First-principles data

According to scattering in proportion to the density of states in r2SCAN with spin-orbit coupling, InSb$_3$Te$_6$ [No. 166] (temperature: 300) has a S (undoped, T = 300 K, τ⁻¹ ∝ DOS) of -99 μV K⁻¹. At the scattering in proportion to the density of states in r2SCAN with spin-orbit coupling level, Ti4MoC5 [P63/mmc] (temperature: 300) shows a S (undoped, T = 300 K, τ⁻¹ ∝ DOS) of 23 μV K⁻¹.